* Sc$_4$As$_2$PSe (P2/m): r²SCAN volume 20.0 Å³/atom
* La$_5$N$_4$F (Immm): r²SCAN volume 18.4 Å³/atom
* W-Mo compound W$_4$Mo$_5$ (I4/mmm): r²SCAN volume 15.8 Å³/atom
* Ti-Rh-Pt compound Ti$_4$Rh$_3$Pt$_2$ (C2/m): r²SCAN volume 15.1 Å³/atom
* Cr-Rh-Pt compound Cr$_4$Rh$_3$Pt (Pmma): r²SCAN volume 13.8 Å³/atom
* Rb2AcNp2O7 (P21): r²SCAN+U volume 18.3 Å³/atom
* Cs2GeI2Br2 (I4/mmm): r²SCAN+rVV10 volume 40.9 Å³/atom
* Nd-Mg-Ru compound Nd$_4$MgRu (F$\bar{4}$3m): r²SCAN volume 29.2 Å³/atom
* Sr-Rh-Pd compound Sr$_4$RhPd (C2/c): r²SCAN volume 33.2 Å³/atom
* GeTaTe$_6$ (C2/m): r²SCAN+rVV10 volume 29.2 Å³/atom
* Y6Sn2TeSe3 (C2/m): r²SCAN+rVV10 volume 26.8 Å³/atom
* CuOs2F12 (P-1): r²SCAN+rVV10 volume 12.6 Å³/atom